Simulation summary

| Formula | System | Method | Remark | Initial-state Zn 1s binding-energy shift (relative to its element's mean in the defect-free film) [eV] | Initial-state Zn 1s binding-energy shift (relative to the same atom without the defect) [eV] |
|---|---|---|---|---|---|
| amorphous phase of InGaZnO$_{4}$ (3 K/ps quench) | Zn atom (bonded to 4 O; to 5 O without the defect; 2.67 Å from the defect) at an O vacancy (charge 0; the missing O was bonded to 1 In, 1 Ga and 2 Zn; nearest metals In at 1.5 Å, Ga at 1.8 Å, Zn at 2.2 Å, Zn at 2.7 Å and Ga at 3.5 Å) | DFT (r2SCAN) | not checked against measurements; a learned potential made the glass; includes a lasting rearrangement of the glass; with the core hole its sign may differ | -0.12 | 0.13 |